formula & space group & system & method & remark & result \\
\hline
ordered Hg$_{0.75}$Cd$_{0.25}$Te & P$\bar{4}$3m & C$_\text{i}$ & r²SCAN+rVV10 & with the framework broken & E$_{b}$ of one added C atom -4.82 eV \\
intermetallic MgPt$_{2}$ & I4$_{1}$/amd & C$_\text{i}$ & r2SCAN meta-GGA & - & E$_{b}$ of one added C atom -1.25 eV; effective volume of one added carbon atom 10.2 Å3; change in total magnetization of the cell upon insertion of one C atom 0.00 Bohr magnetons \\
HfTa2N & P4/nmm & interstitial C & r2SCAN meta-GGA & sensitive to the k-mesh & E$_{b}$ of one added C atom 1.58 eV \\
ZnIn$_{2}$GeN$_{4}$ & I$\bar{4}$2m & C$_\text{i}$ & r2SCAN meta-GGA & may include the filling of a band, with the framework broken & E$_{b}$ of one added C atom -4.22 eV \\
tantalum vanadium carbide (TaV$_{3}$C) & Pnma & C$_\text{i}$ & DFT (PBEsol) & - & E$_{b}$ of one added C atom 0.82 eV; effective volume of one added carbon atom 6.1 Å3; change in total magnetization of the cell upon insertion of one C atom 0.00 Bohr magnetons \\
La2MgRuO6 & R-3 & interstitial C & r2SCAN meta-GGA & - & E$_{b}$ of one added C atom -3.15 eV; effective volume of one added carbon atom 17.5 Å3; change in total magnetization of the cell upon insertion of one C atom -2 Bohr magnetons \\
zirconium nitride (Zr$_{5}$N$_{6}$) & C2/m & C$_\text{i}$ & r2SCAN meta-GGA & - & E$_{b}$ of one added C atom -3.70 eV; effective volume of one added carbon atom 13.7 Å3; change in total magnetization of the cell upon insertion of one C atom 0.00 Bohr magnetons \\
tantalum nitride (Ta$_{4}$N$_{5}$) & I4/m & C$_\text{i}$ & r2SCAN meta-GGA & - & E$_{b}$ of one added C atom -3.14 eV; effective volume of one added carbon atom 5.4 Å3; change in total magnetization of the cell upon insertion of one C atom 0.00 Bohr magnetons \\
intermetallic TaPd$_{5}$Au$_{2}$ & I4/mmm & C$_\text{i}$ & r2SCAN meta-GGA & - & E$_{b}$ of one added C atom -1.50 eV; effective volume of one added carbon atom 9.0 Å3; change in total magnetization of the cell upon insertion of one C atom 0.00 Bohr magnetons \\
Pt7Au & Fm-3m & interstitial C & r2SCAN meta-GGA & - & E$_{b}$ of one added C atom -1.30 eV; effective volume of one added carbon atom 11.7 Å3; change in total magnetization of the cell upon insertion of one C atom 0.00 Bohr magnetons \\
scandium zirconium nitride (ScZrN) & P$\bar{6}$m2 & C$_\text{i}$ & r2SCAN meta-GGA & - & E$_{b}$ of one added C atom 1.53 eV; effective volume of one added carbon atom 5.2 Å3; change in total magnetization of the cell upon insertion of one C atom 0.74 Bohr magnetons \\
antiperovskite Sc3InN & Pm-3m & interstitial C & r2SCAN meta-GGA & - & E$_{b}$ of one added C atom -0.53 eV; effective volume of one added carbon atom 6.5 Å3; change in total magnetization of the cell upon insertion of one C atom 0.00 Bohr magnetons \\
MnFe4Si3 & Amm2 & interstitial C & r2SCAN meta-GGA & - & E$_{b}$ of one added C atom -0.19 eV; effective volume of one added carbon atom -0.4 Å3; change in total magnetization of the cell upon insertion of one C atom -2.79 Bohr magnetons \\
kotulskite (PdTe) & - & C$_\text{i}$ & r2SCAN meta-GGA & - & E$_{b}$ of one added C atom -4.11 eV; effective volume of one added carbon atom 18.4 Å3; change in total magnetization of the cell upon insertion of one C atom 0.19 Bohr magnetons \\
Pd4Pt3 & C2/m & interstitial C & r2SCAN meta-GGA & - & E$_{b}$ of one added C atom -0.90 eV; effective volume of one added carbon atom 9.2 Å3; change in total magnetization of the cell upon insertion of one C atom 0.00 Bohr magnetons \\
niobium vanadium carbide (NbV$_{2}$C$_{2}$) & R$\bar{3}$m & C$_\text{i}$ & r2SCAN meta-GGA & - & E$_{b}$ of one added C atom -0.10 eV; effective volume of one added carbon atom 3.4 Å3; change in total magnetization of the cell upon insertion of one C atom 0.00 Bohr magnetons \\
barium iron uranium oxide (Ba$_{2}$FeUO$_{6}$) & Fm$\bar{3}$m & C$_\text{i}$ & r²SCAN+U & - & E$_{b}$ of one added C atom -3.76 eV; effective volume of one added carbon atom 36.5 Å3; change in total magnetization of the cell upon insertion of one C atom -4 Bohr magnetons \\
monoclinic Nb$_{6}$C$_{5}$ & C2/m & C$_\text{i}$ & r2SCAN meta-GGA & - & E$_{b}$ of one added C atom -0.20 eV; effective volume of one added carbon atom 0.5 Å3; change in total magnetization of the cell upon insertion of one C atom 0.00 Bohr magnetons \\
cobalt germanide (Co$_{7}$Ge) & Pmm2 & C$_\text{i}$ & r2SCAN meta-GGA & - & E$_{b}$ of one added C atom -1.20 eV; effective volume of one added carbon atom 6.0 Å3; change in total magnetization of the cell upon insertion of one C atom -1.7 Bohr magnetons \\
nickel silicide (Ni$_{31}$Si$_{12}$) & P321 & C$_\text{i}$ & DFT (PBEsol) & - & E$_{b}$ of one added C atom -1.57 eV; effective volume of one added carbon atom 7.6 Å3; change in total magnetization of the cell upon insertion of one C atom 0.00 Bohr magnetons \\
intermetallic Sc$_{2}$NiAl$_{8}$ & P4/mmm & C$_\text{i}$ & r2SCAN meta-GGA & - & E$_{b}$ of one added C atom -0.93 eV; effective volume of one added carbon atom 7.3 Å3; change in total magnetization of the cell upon insertion of one C atom 0.00 Bohr magnetons \\
Zr$_{2}$GeN & P6$_{3}$/mmc & C$_\text{i}$ & r2SCAN meta-GGA & - & E$_{b}$ of one added C atom -0.91 eV; effective volume of one added carbon atom 8.6 Å3; change in total magnetization of the cell upon insertion of one C atom 0.00 Bohr magnetons \\
niobium nitride (Nb$_{4}$N$_{5}$) & I4/m & C$_\text{i}$ & r2SCAN meta-GGA & - & E$_{b}$ of one added C atom -3.23 eV; effective volume of one added carbon atom 5.5 Å3; change in total magnetization of the cell upon insertion of one C atom 0.00 Bohr magnetons \\
Ti3N2 & R-3c & interstitial C & r2SCAN meta-GGA & - & E$_{b}$ of one added C atom 0.85 eV; effective volume of one added carbon atom 3.6 Å3; change in total magnetization of the cell upon insertion of one C atom 0.00 Bohr magnetons \\